| formula | space group | system | functional | remark | result |
|---|---|---|---|---|---|
| tetragonal BiAlCo2Ta2 | I-42d, #122 | - | hybrid DFT (HSE06) | - | volume 16.7 Å³/atom |
| Hf5S2Se6Te2 | P3m1 | +2.4% biaxial strain in the (0001) plane | r2SCAN+D3(BJ) | - | energy relative to the unstrained cell 11.49 meV/atom; mean in-plane stress, positive in tension 2.986 GPa |
| okayamalite (Ca2B2SiO7) | - | -1% uniaxial strain along [100] | DFT-PBEsol | - | mean electron mass 0.57 m_e |
| rhombohedral AgCo7Ta4 | R-3m, #166 | -3% uniaxial strain along [1-100] | EAM (force field) | - | volume 13.6 Å³/atom |
| cubic PdCs2H6 | Fm-3m, #225 | - | hybrid DFT (HSE06) | - | energy of formation -0.27 eV/atom |
| tetragonal Ga4NPAs2 | I-42m, #121 | - | DFT (r2SCAN) | - | energy relative to the P-4m2 order -5.848 meV/atom |
| Cd2FeO3Cl | P4/nmm | - | optB88-vdW | - | net moment 0.61 μB/atom |
| triclinic CdCu2GeSe4 | P1, #1 | - | WC | doubtful: it includes the strain energy of another functional's geometry | energy relative to the I-42m order 11.80 meV/atom |
| tetragonal Ba5Sb2OTe | P4/mmm, #123 | - | hybrid DFT (HSE06) | - | calculated smallest direct gap 1.104 eV |
| monoclinic ordered Mg0.5Cd0.25Zn0.25Te | Cm, #8 | - | DFT-PBEsol | - | calculated band gap 1.38 eV |
| Cd2Hg2STe3 | P3m1 | -0.5% biaxial strain in the (0001) plane | DFT-PBEsol | - | volume 31.8 Å³/atom |
| hexagonal ordered Nb2In0.5Ga0.5C | P-6m2, #187 | -0.8% biaxial strain in the (0001) plane | DFT (r2SCAN) | - | density of states within about 0.2 eV of the Fermi level 0.425 states/eV per atom; energy relative to the unstrained cell 1.758 meV/atom; mean in-plane stress, positive in tension -2.340 GPa |